Calculated properties

monoclinic lithium hexatitanate [C2/m], oxygen self-interstitial; r2SCAN with HSE06 band edges; emission linewidth at 300 K for electron capture by the +1 charge state 0.88 eV
cubic ordered Mg0.75Cd0.25Te [P-43m], nickel substituting for magnesium; DFT-HSE06; free-to-bound emission linewidth at 300 K (hole capture in charge state -1) 0.25 eV